Calculated properties

V3Sn(110) on top of SnO2(110), coincidence cell 2; r2SCAN+rVV10 (remark: this method failed a lab check: work of separation); interfacial work of separation: 3.21 J/m^2
SiO2(10-10) surface [P6_1, No. 169]; DFT-r2SCAN; surface energy per unit area: 1.68 J/m^2 [measured: SiO2 (quartz, P3121): surface energy 1.03 J/m² ((10-10) face)]
Pb on SiGe(001); DFT-r2SCAN; interfacial energy: 0.687 J/m^2
La2O2Br [I4/mmm, No. 139]; r2SCAN+rVV10; bulk modulus: 67 GPa